First-principles data

MPB, on r2SCAN with the gap of HSE06 run on lutetium tellurate (space group P4_2/mnm) finished: lower wavelength bound of a waveguide's anomalous-dispersion regime = 577 nm
MPB, on r2SCAN with the gap of HSE06 run on BaY2ZnO5 (space group Pnma) finished: lower wavelength bound of a waveguide's anomalous-dispersion regime = 570 nm
MPB, on r2SCAN with the gap of HSE06 run on Y2Ba3O6 (space group I4/mmm) finished: lower wavelength bound of a waveguide's anomalous-dispersion regime = 667 nm
MPB, on r2SCAN with the gap of HSE06 run on GaZn2NaTe4 (space group I-42m) finished: lower wavelength bound of a waveguide's anomalous-dispersion regime = 937 nm
MPB, on r2SCAN with the gap of HSE06 run on α-strontium metasilicate (space group C2/c) finished: lower wavelength bound of a waveguide's anomalous-dispersion regime = 637 nm
MPB, on r2SCAN+rVV10 with the gap of HSE06 run on Sr4LiB3N6 (space group Im-3m) finished: lower wavelength bound of a waveguide's anomalous-dispersion regime = 700 nm
MPB, on r2SCAN with the gap of HSE06 run on GaAgOS (space group P2_1/c) finished: lower wavelength bound of a waveguide's anomalous-dispersion regime = 868 nm
MPB, on r2SCAN run on strontium magnesium tantalate (space group P-3m1), gap: own finished: lower wavelength bound of a waveguide's anomalous-dispersion regime = 672 nm